Computed values

Task: estimate the ωB97M-V//r2SCAN+rVV10 result for the reaction O-H* + Co(acac)3 → O-Co(acac)2* + Hacac (first ligand exchange) on SiO₂(101) surface (α-cristobalite) bearing 4.9 OH/nm² as single silanols (1.63 nm² cell) (remark: not checked against measurements).
Answer: adsorption energy of the reactant before it reacts (negative values mean binding) -1.49 eV, reaction energy after desorption of the gaseous product, relative to the separated reactants 0.39 eV, E_rxn with the gaseous product still adsorbed, relative to the separated reactants -1.28 eV and energy required to desorb the gaseous product 1.67 eV

Q: What does r2SCAN+rVV10 give for the etch step Cl2(g) → Cl (on a further I) + Cl (on the site's own Ge), with none of the surface's bonds parted, and I-I formed (the first reaction of Cl2 near the Ge-Ge dimer bond of (*Ge)2(*GeI)GeI) on Ge(100)-(2×1):I with one I on each dimer atom (1.28 nm² cell) (remark: not checked against measurements)?
A: The ΔE_ads before reaction (negative if bound) is -0.27 eV and the reaction energy referenced to the separated reactants is 0.23 eV.

Q: What does r2SCAN+rVV10 give for the etch step (*N)SiF3 + CH3F(g) → *N(CH3) + SiF4(g) (CH3F breaking the last Si-N back bond; once the site has reacted with 2 HF) on β-Si₃N₄(0001) with F and NH coverages of 6.0 and 6.0 nm⁻² (1.50 nm² cell) (remark: not checked against measurements)?
A: The ΔE_ads prior to reaction (< 0 when bound) is -0.45 eV, the relative energy of the separated products (separated reactants = 0) is -0.73 eV, the energy of reaction from infinitely separated reactants to surface-bound products prior to desorption is -1.11 eV and the E_des of the gaseous product is 0.38 eV.

Task: estimate the r2SCAN+rVV10 result for the etch step CH2F2(g) → CH2F (on 1 O and 1 Zr) + F (on 2 Zr), with the surface's Zr-O parted (CH2F2 breaking its C-F bond) on clean m-ZrO₂(001) (1.07 nm² cell) (remark: not checked against measurements; the surface is metastable, as it has a lower form).
Answer: ΔE_ads before reaction (negative if bound) -0.79 eV and reaction energy referenced to the separated reactants -3.41 eV